Calculated properties

crystal, symmetry, functional, ΔE_f [eV per atom]
AlTa2Sc2C2Cl, P6_3/mmc, DFT (r2SCAN), -0.98